LaCoAl6 (P4/mmm)
functional: LDA
heat of formation: -0.40 eV per atom

monoclinic Sr3Ca2ZnN3Cl3 (Cm)
functional: r2SCAN
heat of formation: -1.55 eV per atom

rhombohedral Ca2Rh3Mg (R-3m)
functional: PET-OMat-S (machine-learned potential)
heat of formation: -0.40 eV per atom

rhombohedral Ta2PtAl3 (R-3m)
functional: r2SCAN+SOC
heat of formation: -0.67 eV per atom

monoclinic PbSiO4 (P2/c)
functional: PBEsol
heat of formation: -1.81 eV per atom

ZrTiW4Mo6 (C2/m)
functional: HSE06
heat of formation: -0.03 eV per atom

tetragonal TiCoAl2 (P4/mmm)
functional: r2SCAN
heat of formation: -0.48 eV per atom

Ta2W2CN3 (Pm)
functional: rMS-RPBEl
remark: doubtful: it includes the strain energy of another functional's geometry
heat of formation: -0.48 eV per atom